First-principles data

With MACE-MPA-0 (machine-learned potential), we obtain for cubic NiSb3 [Im-3] ((110) in-plane biaxial strain of -1.5%, no out-of-plane cell relaxation) an energy relative to the unstrained structure of 6.321 meV/atom and an average in-plane stress (σxx + σyy)/2 (tensile > 0) of -2.850 GPa. Calculations on cubic CoFe [Pm-3m] with PBEsol yield a spin polarization near the Fermi level of -64.70 % and a maximum spin magnetic moment on a single atom of 2.682 μB. In experiments on it, the ordered moment is 3.05 μB (ordered CsCl type, for Fe, approximate). Calculations on tetragonal Rb2ScAgCl6 [P4/mmm] with PBEsol yield a mean atomic volume of 27.2 Å³/atom. Calculations on triclinic Li2H6SeSO10 [P1] ((010) in-plane biaxial strain of +1.6%, no out-of-plane cell relaxation) with HSEsol yield a calculated direct gap Eg,dir of 6.022 eV. Calculations on a sheet of W2SSe3 with LDA (remark: doubtful) yield an ionization potential (IP) of 5.34 eV. With PBEsol, we obtain for W2CuAl5 [P4/mmm] (+1.6% biaxial strain in the (110) plane) (remark: doubtful) a mean density of states in a window of roughly ±0.2 eV centred on EF of 0.131 states/eV per atom. With rVV10, we obtain for Ge2As2Te5 [P-3m1] (+2.4% biaxial strain in the (0001) plane, other dimensions held) a mean NN distance of 2.999 angstrom, a distance from tellurium to the closest atom in its first coordination shell of 2.926 angstrom and a maximum first-shell Te–neighbour separation r_max of 3.135 angstrom. Calculations on K3TeF [Pm-3m] (-2.4% biaxial strain in the (001) plane) with PET-OMat-S (machine-learned potential) yield a mean atomic volume of 29.2 Å³/atom. With PET-OMat-S (machine-learned potential), we obtain for trigonal EuCd2P2 [P-3m1] (at 6 GPa) a mean atomic volume of 21.5 Å³/atom. Calculations on monoclinic PbSi3C2Ge2 [Pm] with PBEsol yield a mean density of states in a window of roughly ±0.4 eV centred on EF of 0.207 states/eV per atom. With r²SCAN, we obtain for ScGe2SbTe5 [P3m1] (+1% biaxial strain in the (0001) plane) a calculated band gap of 0.36 eV. With PBE, we obtain for hexagonal TaNbC2 [P-6m2] (biaxially strained by +0.75% in the (0001) plane) a lattice strain perpendicular to the (0001) planes of -0.282 %. With r2SCAN+rVV10, we obtain for monoclinic Sn2OF2 [C2/m] (biaxially strained by -0.5% in the (001) plane) (remark: doubtful: the k-points may have missed a band edge, or a crossing of bands) a reciprocal of the direction-averaged inverse hole effective mass of 0.817 m_0. Calculations on rhombohedral YScB2O6 [R-3] (biaxially strained by +1% in the (0001) plane) with PBE yield a conduction-band effective mass of 1.76 m_0. Calculations on monoclinic TiSiN2O [Cc] with PBEsol yield a mean atomic volume of 14.1 Å³/atom. Calculations on rhombohedral YAlO3 [R-3c] ([0001] axis strained uniaxially by +1%) with PET-OMat-S (machine-learned potential) yield an energy relative to the unstrained structure of 1.042 meV/atom and a uniaxial stress (+ tensile, − compressive) of 3.157 GPa.